Relaxed structures from a DFT study of the reaction SiH2Cl2(g) + H* → SiH2Cl* + HCl(g) (exchange with a surface group; the molecule's Cl atom bonds to the surface group's H atom, and the rest of the molecule stays on the surface) at a surface Ga atom on H-covered GaN(0001)

They can include metastable forms and reference structures, such as a clean host or a free molecule. Learned potentials proposed many of the starting structures, and made any amorphous part.

A slab (B3Cl2F9Ga48H20N48Si), relaxed in r2SCAN+rVV10 with the first 45 atoms held:
131
Lattice="11.0051 0 0 -5.5026 9.5307 0 0 0 27.5" pbc="T T F"
F 3.091 1.156 6
F 8.459 2.099 6
F -0.544 3.099 6
F -2.412 4.332 6
F 2.956 5.276 6
F 4.958 6.276 6
F 3.091 7.509 6
F -2.546 8.453 6
F -0.544 9.453 6
B 3.668 0 6.457
B -1.834 3.177 6.457
B 3.668 6.354 6.457
H 9.171 0 6.987
H 0.917 1.588 6.987
H 6.42 1.588 6.987
H 3.668 3.177 6.987
H 0.917 4.765 6.987
H 6.42 4.765 6.987
H -1.834 6.354 6.987
H -4.585 7.942 6.987
H 0.917 7.942 6.987
N 3.668 0 7.997
N 9.171 0 7.997
N 0.917 1.588 7.997
N 6.42 1.588 7.997
N -1.834 3.177 7.997
N 3.668 3.177 7.997
N 0.917 4.765 7.997
N 6.42 4.765 7.997
N -1.834 6.354 7.997
N 3.668 6.354 7.997
N -4.585 7.942 7.997
N 0.917 7.942 7.997
Ga 1.834 0 8.635
Ga 7.337 0 8.635
Ga -0.917 1.588 8.635
Ga 4.586 1.588 8.635
Ga 1.834 3.177 8.635
Ga 7.337 3.177 8.635
Ga -0.917 4.765 8.635
Ga 4.585 4.765 8.635
Ga -3.668 6.354 8.635
Ga 1.834 6.354 8.635
Ga -0.917 7.942 8.635
Ga 4.585 7.942 8.635
N 1.83 -0.001 10.578
N 7.336 0 10.566
N -0.913 1.585 10.58
N 4.587 1.592 10.578
N 1.834 3.176 10.566
N 7.332 3.176 10.58
N -0.916 4.77 10.58
N 4.588 4.761 10.58
N -3.668 6.355 10.567
N 1.83 6.354 10.58
N -0.915 7.939 10.578
N 4.589 7.946 10.58
Ga 3.668 -0.001 11.224
Ga 9.169 0 11.222
Ga 0.92 1.587 11.229
Ga 6.417 1.587 11.226
Ga -1.834 3.177 11.222
Ga 3.667 3.175 11.227
Ga 0.918 4.763 11.223
Ga 6.421 4.768 11.224
Ga -1.835 6.357 11.229
Ga 3.669 6.354 11.222
Ga -4.583 7.944 11.23
Ga 0.914 7.943 11.227
N 9.164 -0.001 13.158
N 0.925 1.589 13.165
N 6.418 1.582 13.163
N -1.834 3.177 13.187
N 3.662 3.174 13.162
N 0.921 4.758 13.159
N 6.424 4.772 13.16
N -1.84 6.359 13.165
N 3.669 6.355 13.187
N -4.578 7.941 13.167
N 0.914 7.948 13.163
N -1.835 9.53 13.18
Ga 1.824 0 13.828
Ga -0.901 1.563 13.798
Ga 4.588 1.599 13.813
Ga 7.308 3.176 13.796
Ga 4.599 4.74 13.798
Ga -0.903 4.792 13.799
Ga 1.805 6.354 13.798
Ga -0.912 7.932 13.823
Ga 4.602 7.968 13.8
Ga 1.833 9.528 13.844
Ga 1.834 3.175 13.85
Ga -3.667 6.356 13.853
N 1.822 0.001 15.779
N 4.592 1.608 15.761
N 10.097 1.565 15.756
N 1.834 3.176 15.762
N 7.314 3.179 15.76
N 4.6 4.748 15.758
N -0.902 4.785 15.758
N -3.668 6.353 15.766
N 1.811 6.35 15.757
N -0.909 7.927 15.771
N 4.595 7.967 15.761
N 1.832 9.528 15.757
Ga -1.83 3.177 16.029
Ga 3.668 6.356 16.031
Ga 3.676 0.004 16.192
Ga 9.143 0.001 16.512
Ga 0.926 1.607 16.515
Ga 6.424 1.569 16.474
Ga 3.646 3.179 16.503
Ga 0.93 4.742 16.514
Ga 6.432 4.789 16.514
Ga -1.854 6.353 16.514
Ga -4.574 7.925 16.514
Ga 0.925 7.957 16.504
H 6.402 1.582 18.034
H 9.159 0.009 18.062
H 0.872 1.61 18.063
H 3.677 3.204 18.054
H 6.41 4.74 18.064
H 0.917 4.776 18.063
H -1.828 6.315 18.063
H 0.941 7.927 18.055
H 6.393 7.931 18.064
Cl -1.937 9.496 18.751
H 6.251 0.034 19.891
H 5.006 2.218 19.91
Si 4.995 0.764 20.089
Cl 4.229 0.313 21.921

A slab (B3Cl2F9Ga48H20N48Si), relaxed in r2SCAN+rVV10 with the first 45 atoms held:
131
Lattice="11.0051 0 0 -5.5026 9.5307 0 0 0 27.5" pbc="T T F"
F 3.091 1.156 6
F 8.459 2.099 6
F -0.544 3.099 6
F -2.412 4.332 6
F 2.956 5.276 6
F 4.958 6.276 6
F 3.091 7.509 6
F -2.546 8.453 6
F -0.544 9.453 6
B 3.668 0 6.457
B -1.834 3.177 6.457
B 3.668 6.354 6.457
H 9.171 0 6.987
H 0.917 1.588 6.987
H 6.42 1.588 6.987
H 3.668 3.177 6.987
H 0.917 4.765 6.987
H 6.42 4.765 6.987
H -1.834 6.354 6.987
H -4.585 7.942 6.987
H 0.917 7.942 6.987
N 3.668 0 7.997
N 9.171 0 7.997
N 0.917 1.588 7.997
N 6.42 1.588 7.997
N -1.834 3.177 7.997
N 3.668 3.177 7.997
N 0.917 4.765 7.997
N 6.42 4.765 7.997
N -1.834 6.354 7.997
N 3.668 6.354 7.997
N -4.585 7.942 7.997
N 0.917 7.942 7.997
Ga 1.834 0 8.635
Ga 7.337 0 8.635
Ga -0.917 1.588 8.635
Ga 4.586 1.588 8.635
Ga 1.834 3.177 8.635
Ga 7.337 3.177 8.635
Ga -0.917 4.765 8.635
Ga 4.585 4.765 8.635
Ga -3.668 6.354 8.635
Ga 1.834 6.354 8.635
Ga -0.917 7.942 8.635
Ga 4.585 7.942 8.635
N 1.831 0 10.578
N 7.335 0 10.566
N -0.913 1.585 10.58
N 4.587 1.592 10.578
N 1.835 3.176 10.566
N 7.332 3.176 10.58
N -0.916 4.77 10.58
N 4.587 4.76 10.58
N -3.668 6.355 10.566
N 1.829 6.354 10.58
N -0.915 7.939 10.578
N 4.588 7.946 10.58
Ga 3.668 0.001 11.225
Ga 9.169 0 11.222
Ga 0.92 1.587 11.229
Ga 6.416 1.587 11.228
Ga -1.834 3.177 11.222
Ga 3.668 3.174 11.229
Ga 0.918 4.763 11.223
Ga 6.421 4.767 11.223
Ga -1.835 6.357 11.227
Ga 3.669 6.354 11.222
Ga -4.583 7.944 11.227
Ga 0.915 7.944 11.227
N 3.668 0 13.182
N 9.163 0 13.158
N 0.924 1.59 13.165
N 6.416 1.583 13.165
N -1.835 3.177 13.187
N 3.663 3.171 13.167
N 0.921 4.758 13.16
N 6.423 4.772 13.158
N -1.839 6.358 13.164
N 3.669 6.353 13.186
N -4.579 7.942 13.163
N 0.916 7.949 13.163
Ga 1.821 0 13.824
Ga 7.336 0.002 13.848
Ga -0.901 1.563 13.799
Ga 4.591 1.599 13.827
Ga 7.306 3.176 13.799
Ga 4.6 4.739 13.799
Ga -0.904 4.791 13.798
Ga -3.669 6.356 13.847
Ga 1.806 6.354 13.797
Ga -0.91 7.931 13.817
Ga 4.601 7.968 13.798
Ga 1.835 3.175 13.853
N 1.817 0 15.774
N 7.337 0.003 15.758
N 4.593 1.6 15.78
N 10.097 1.566 15.758
N 1.833 3.178 15.765
N 7.312 3.181 15.758
N 4.601 4.745 15.759
N -0.904 4.784 15.759
N -3.671 6.356 15.758
N 1.812 6.35 15.757
N -0.904 7.923 15.769
N 4.594 7.965 15.756
Ga 9.169 3.175 16.03
Ga 3.67 6.354 16.029
Ga -1.833 9.522 16.181
Ga 9.145 0 16.512
Ga 0.925 1.607 16.513
Ga 6.432 1.572 16.514
Ga 3.647 3.178 16.513
Ga 0.93 4.744 16.513
Ga 6.433 4.789 16.514
Ga -1.858 6.353 16.493
Ga 6.427 7.926 16.511
Ga 0.934 7.962 16.497
H -1.847 6.338 18.046
H 0.959 7.939 18.048
H 0.882 1.607 18.062
H 6.459 1.609 18.063
H 3.669 3.211 18.063
H 0.903 4.79 18.063
H 6.421 4.764 18.063
H 6.385 7.93 18.058
H 3.675 9.528 18.061
Cl 3.632 0.14 18.788
H -0.436 7.293 19.718
Si -1.441 8.217 20.246
Cl -3.146 7.259 20.76
H -0.985 9.045 21.374

A slab (B3Cl2F9Ga48H20N48Si), relaxed in r2SCAN+rVV10 with the first 45 atoms held:
131
Lattice="11.0051 0 0 -5.5026 9.5307 0 0 0 27.5" pbc="T T F"
F 3.091 1.156 6
F 8.459 2.099 6
F -0.544 3.099 6
F -2.412 4.332 6
F 2.956 5.276 6
F 4.958 6.276 6
F 3.091 7.509 6
F -2.546 8.453 6
F -0.544 9.453 6
B 3.668 0 6.457
B -1.834 3.177 6.457
B 3.668 6.354 6.457
H 9.171 0 6.987
H 0.917 1.588 6.987
H 6.42 1.588 6.987
H 3.668 3.177 6.987
H 0.917 4.765 6.987
H 6.42 4.765 6.987
H -1.834 6.354 6.987
H -4.585 7.942 6.987
H 0.917 7.942 6.987
N 3.668 0 7.997
N 9.171 0 7.997
N 0.917 1.588 7.997
N 6.42 1.588 7.997
N -1.834 3.177 7.997
N 3.668 3.177 7.997
N 0.917 4.765 7.997
N 6.42 4.765 7.997
N -1.834 6.354 7.997
N 3.668 6.354 7.997
N -4.585 7.942 7.997
N 0.917 7.942 7.997
Ga 1.834 0 8.635
Ga 7.337 0 8.635
Ga -0.917 1.588 8.635
Ga 4.586 1.588 8.635
Ga 1.834 3.177 8.635
Ga 7.337 3.177 8.635
Ga -0.917 4.765 8.635
Ga 4.585 4.765 8.635
Ga -3.668 6.354 8.635
Ga 1.834 6.354 8.635
Ga -0.917 7.942 8.635
Ga 4.585 7.942 8.635
N 1.83 -0.001 10.578
N 7.336 0 10.566
N -0.914 1.586 10.58
N 4.588 1.592 10.578
N 1.835 3.176 10.566
N 7.332 3.176 10.58
N -0.916 4.77 10.58
N 4.588 4.761 10.58
N -3.668 6.354 10.567
N 1.83 6.354 10.58
N -0.915 7.938 10.578
N 4.588 7.946 10.58
Ga 3.668 0 11.222
Ga 9.17 0 11.223
Ga 0.919 1.587 11.227
Ga 6.418 1.587 11.227
Ga -1.834 3.177 11.224
Ga 3.668 3.175 11.227
Ga 0.917 4.764 11.223
Ga 6.421 4.767 11.226
Ga -1.835 6.356 11.228
Ga 3.669 6.354 11.222
Ga -4.583 7.942 11.228
Ga 0.916 7.944 11.226
N 3.668 0 13.178
N 9.165 0 13.159
N 0.923 1.59 13.163
N 6.418 1.582 13.163
N -1.835 3.178 13.191
N 3.664 3.173 13.163
N 0.919 4.759 13.158
N 6.424 4.771 13.163
N -1.84 6.358 13.165
N 3.67 6.353 13.187
N -4.579 7.939 13.165
N 0.917 7.949 13.162
Ga 1.821 0 13.817
Ga 7.337 0 13.847
Ga -0.901 1.564 13.8
Ga 4.591 1.599 13.813
Ga 1.834 3.177 13.846
Ga 7.307 3.174 13.805
Ga 4.6 4.739 13.802
Ga -0.904 4.792 13.804
Ga 1.806 6.354 13.797
Ga -0.91 7.931 13.816
Ga 4.602 7.967 13.801
Ga -3.667 6.355 13.854
N 1.817 0 15.769
N 7.34 0.002 15.757
N -0.906 1.568 15.759
N 4.592 1.603 15.764
N 1.833 3.18 15.755
N 7.311 3.174 15.769
N 4.599 4.744 15.764
N -0.905 4.787 15.766
N 1.812 6.35 15.753
N -3.668 6.352 15.765
N -0.906 7.928 15.767
N 4.597 7.964 15.763
Ga -1.834 3.177 16.036
Ga 3.668 6.354 16.033
Ga -1.834 9.53 16.16
Ga 9.146 0.001 16.515
Ga 0.929 1.61 16.505
Ga 6.425 1.563 16.506
Ga 3.643 3.175 16.502
Ga 0.931 4.745 16.514
Ga 6.432 4.788 16.52
Ga -1.855 6.359 16.516
Ga -4.573 7.924 16.514
Ga 0.933 7.96 16.502
H 0.951 7.932 18.046
H 9.178 0.007 18.064
H 0.915 1.611 18.052
H 6.39 1.56 18.061
H 3.655 3.166 18.054
H 0.922 4.776 18.063
H 6.411 4.754 18.069
H -1.832 6.372 18.067
H 6.419 7.94 18.063
H -1.825 9.512 18.197
Si 3.801 0.282 19.689
H 4.391 1.612 19.857
Cl 1.943 0.194 20.475
Cl -0.528 8.384 20.502

A slab (B3ClF9Ga48H19N48Si), relaxed in r2SCAN+rVV10 with the first 45 atoms held:
129
Lattice="11.0051 0 0 -5.5026 9.5307 0 0 0 27.5" pbc="T T F"
F 3.091 1.156 6
F 8.459 2.099 6
F -0.544 3.099 6
F -2.412 4.332 6
F 2.956 5.276 6
F 4.958 6.276 6
F 3.091 7.509 6
F -2.546 8.453 6
F -0.544 9.453 6
B 3.668 0 6.457
B -1.834 3.177 6.457
B 3.668 6.354 6.457
H 9.171 0 6.987
H 0.917 1.588 6.987
H 6.42 1.588 6.987
H 3.668 3.177 6.987
H 0.917 4.765 6.987
H 6.42 4.765 6.987
H -1.834 6.354 6.987
H -4.585 7.942 6.987
H 0.917 7.942 6.987
N 3.668 0 7.997
N 9.171 0 7.997
N 0.917 1.588 7.997
N 6.42 1.588 7.997
N -1.834 3.177 7.997
N 3.668 3.177 7.997
N 0.917 4.765 7.997
N 6.42 4.765 7.997
N -1.834 6.354 7.997
N 3.668 6.354 7.997
N -4.585 7.942 7.997
N 0.917 7.942 7.997
Ga 1.834 0 8.635
Ga 7.337 0 8.635
Ga -0.917 1.588 8.635
Ga 4.586 1.588 8.635
Ga 1.834 3.177 8.635
Ga 7.337 3.177 8.635
Ga -0.917 4.765 8.635
Ga 4.585 4.765 8.635
Ga -3.668 6.354 8.635
Ga 1.834 6.354 8.635
Ga -0.917 7.942 8.635
Ga 4.585 7.942 8.635
N 1.831 0 10.581
N 7.337 0 10.567
N -0.914 1.583 10.58
N 4.587 1.592 10.58
N 1.834 3.177 10.566
N 7.332 3.175 10.58
N -0.914 4.769 10.58
N 4.587 4.761 10.579
N -3.668 6.355 10.565
N 1.829 6.354 10.578
N -0.914 7.94 10.58
N 4.587 7.947 10.577
Ga 3.669 0.001 11.227
Ga 0.918 1.59 11.227
Ga 6.418 1.586 11.229
Ga -1.834 3.176 11.222
Ga 3.667 3.176 11.226
Ga 0.919 4.765 11.228
Ga 6.421 4.766 11.222
Ga -1.835 6.355 11.223
Ga 3.668 6.356 11.22
Ga 0.919 7.943 11.228
Ga 6.418 7.942 11.226
Ga 3.667 9.53 11.229
N 3.67 0.002 13.193
N 0.921 1.595 13.163
N 6.418 1.582 13.168
N -1.834 3.175 13.185
N 3.662 3.177 13.162
N 0.923 4.76 13.164
N 6.426 4.771 13.156
N -1.839 6.356 13.158
N 3.667 6.357 13.178
N 0.922 7.946 13.164
N 6.418 7.937 13.162
N 3.662 9.528 13.165
Ga 4.595 1.617 13.816
Ga 10.102 1.562 13.804
Ga 7.31 3.177 13.8
Ga 4.597 4.75 13.793
Ga -0.904 4.789 13.798
Ga -3.667 6.356 13.846
Ga 1.815 6.354 13.811
Ga -0.901 7.919 13.806
Ga 4.595 7.959 13.815
Ga -3.697 9.529 13.804
Ga 1.836 3.177 13.857
Ga 1.834 9.53 13.858
N 4.604 4.748 15.736
N 7.335 0 15.768
N 4.589 1.614 15.791
N 10.099 1.565 15.762
N 1.835 3.174 15.771
N 7.315 3.174 15.759
N -0.91 4.786 15.754
N -3.664 6.358 15.755
N 1.816 6.353 15.767
N -0.903 7.921 15.765
N 4.593 7.955 15.775
N -3.694 9.527 15.76
Ga -1.832 3.175 16.036
Ga -1.838 9.525 16.046
Ga 3.671 6.342 16.095
Ga 0.926 1.603 16.519
Ga 6.437 1.568 16.523
Ga 3.644 3.189 16.538
Ga 0.921 4.748 16.511
Ga 6.435 4.79 16.487
Ga -1.859 6.352 16.517
Ga 6.431 7.918 16.522
Ga 0.932 7.96 16.525
Ga 3.644 9.528 16.525
H 6.402 4.773 18.035
H 9.175 0.006 18.072
H 0.915 1.56 18.063
H 6.424 1.605 18.072
H 0.88 4.782 18.054
H -1.832 6.346 18.064
H -4.574 7.944 18.068
H 0.915 7.937 18.072
H 3.648 5.359 18.687
Si 3.764 3.856 18.859
H 5.032 3.597 19.569
Cl 2.28 3.254 20.155
